Crystal & Case & Functional & Remark & Surface energy relative to the bulk and H2 molecules [J/m²] \\
\hline
ST12 germanium & (001)-oriented surface, 10.5 Å layer with hydrogen surface passivation & DFT-r2SCAN & doubtful: it includes the strain energy of another functional's geometry & 0.444 \\